DFT results

formula & symmetry & method & resistivity–mean free path product [10⁻¹⁶ Ω m²] & best-axis resistivity scaling figure of merit ρ$_{0}$ × λ [10⁻¹⁶ Ω m²] & ρλ figure of merit along the least favorable axis [10⁻¹⁶ Ω m²] & signed spin polarisation of the current (majority +, minority −) [%] \\
\hline
Zr3Nb2Ge3 & P63/mcm & r²SCAN & 24.2 & 17.0 & 30.7 & 0.00 \\
K5BaNb6O18 & P-3m1 & r²SCAN & 40.4 & 37.4 & 48.1 & 0.00 \\
rock-salt thorium mononitride & Fm$\bar{3}$m & r²SCAN & 9.0 & 9.0 & 9.0 & 0.00 \\